First-principles data

Compound  System  Functional  Remark  Result
InAlP2 (P-4m2) doped with zinc to 6.8×10²⁰ cm⁻³ (6.25% of the indium sites)  chemically ordered alloy, periodic neutral impurities, r2SCAN lattice of the undoped host, spin-orbit coupling neglected  TASK on r²SCAN geometries  not checked against measurements  host-core-aligned shift of the valence band maximum (VBM) with doping 0.081 eV; unfolded spectral weight of the valence band maximum 98 %; zinc character of the valence band edge 2.4 %; energy shift of the bottom of the conduction band on doping, with the cores of the host atoms lined up 0.069 eV; unfolded spectral weight of the conduction band minimum 100 %; atom-projected weight of Zn at the conduction band edge E_C 1.1 %
CCHCC(O)CH2CH2CC* → CCCH2CH2CO* + CCHC* on Ir(100)  -  optB88-vdW//rev-vdW-DF2  the same calculation in rev-vdW-DF2 missed its lab check  E_a from the adsorbed reactant 1.00 eV
CH2CH2OH(ads) on Ru(0001) at a preadsorbed hfac coverage of 1.3 nm⁻²  1.59 nm² cell, hfac: hexafluoroacetylacetonate  rev-vdW-DF2  -  smallest bond length between C of the adsorbate and Ru of the surface 2.15 Å; smallest bond length between O of the adsorbate and Ru of the surface 2.16 Å; maximum C–H bond distance in the adsorbate 1.12 Å; carbon–carbon bond length in the adsorbate 1.50 Å; C-O bond length of the adsorbed species 1.45 Å; O-H bond length of the adsorbed species 0.99 Å
SiH3SiHSiH3* on Mo3Si(110) (Si-terminated) with 8.9 Cl per nm² pre-adsorbed  slab area 1.35 × 10⁻¹⁴ cm² per cell  rev-vdW-DF2  this method missed its lab check on clean surfaces; the layer rearranges into a higher form than its reference, and a lower one may exist; an adsorbate has partly split  coverage-induced change in adsorption energy from the clean surface (positive if weaker) 2.46 eV
2H-molybdenum diselenide  point defect Ir(Mo)  hybrid DFT (HSE06)  a lower state may be missing  ZPL of the conduction-band-to-defect transition (initial charge state +1) 0.87 eV; Franck-Condon shift d_FC for capture of an electron by a center of charge +1 0.08 eV; vertical emission energy for radiative electron capture by the +1 state 0.80 eV; PL FWHM (300 K, electron capture, initial charge +1) 0.15 eV
titanium-doped Hf0.5Zr0.5O2 in the polar Pca2_1 phase, Ti on 12.5% of cation sites  uniform switching through the tetragonal structure, (111) film, ε_biax = +2%, one quasirandom Hf14Zr14Ti4O64 cell  DFT (r2SCAN)  not checked against measurements  polarization switching barrier 33.7 meV per formula unit; energy of the polarization-reversed state with respect to the starting state, for a fixed dopant arrangement 12.5 meV per formula unit; ½ΔP on switching, c-axis component 37.1 μC/cm2
interstitial O near the interface of amorphous Al2O3 on amorphous In3GaZn2O8  1.5 Å into the amorphous Al2O3 from interface 2, bonded to 2 O at charge +2, bonded to 2 Al + 1 Ga at charge -2, Fermi level at the VBM of amorphous In3GaZn2O8, against O2 molecules  HISS  one site in one model; not converged with the cell's size; not checked against measurements  ΔE_f, charge state +2 -1.21 eV
clean GaN(10-10) surface  O atom (bonded to H and C; donating an H bond to N) of intact adsorbed hexafluoroacetylacetone (enol), 1.01 nm⁻² coverage  HSE06 ΔSCF on r²SCAN+rVV10 geometries  not checked against measurements; at best metastable, as a reacted form is lower  O 1s CLS relative to the O bonded to H and C in gas-phase hexafluoroacetylacetone (Hhfac) -3.96 eV
fivefold-coordinated site on ScF3(100)  ligand transfer F* + AlCl(CH3)2 → Cl* + AlF(CH3)2, which hands Cl to a top Sc atom (originally bonded to 5 F; already with 1 Cl in place of as many F), periodic surface cell, 1.62 nm² in area  RPBE//r²SCAN+rVV10  not checked against measurements  adsorption energy of the reactant in the initial state, negative when bound -1.10 eV
the gas-phase abstraction Ta(CH3)3Cl2 + OH → Ta(CH2)(CH3)2Cl2 + H2O  -  ωB97X-D3(BJ)  -  molar activation entropy from infinitely separated reactants along the doublet reaction path at 1 bar and 298 K -149.3 J/(mol K); ΔZPE‡ (doublet, relative to separated reactants) 1.2 kJ/mol
initially clean ZrN(100) after adsorption of 4.8 Br atoms per nm²  periodic surface cell, 0.84 nm² in area  r²SCAN+rVV10  from a provisional projection  average Br–Zr ICOHP of added Br bonded to 1 Zr -4.72 eV; mean ICOBI per Br–Zr bond, added Br with 1 Zr neighbors 0.91
amorphous Ga-Zn mixed oxide with a molar Ga-to-Zn ratio of 2:1  O atom (bonded to 2 Ga and 1 Zn; 2.47 Å from the defect) at interstitial H (charge -1; as H on metal; nearest metals Ga at 1.6 Å, Zn at 2.1 Å, Ga at 2.3 Å, Ga at 2.9 Å and Ga at 3.1 Å)  HSE06 on r²SCAN geometries  such values missed their lab check; a learned potential made the glass; usually not the lowest form at this charge; includes a lasting rearrangement of the glass  ¹⁷O quadrupole coupling C_Q (eQV_zz/h) 5.63 MHz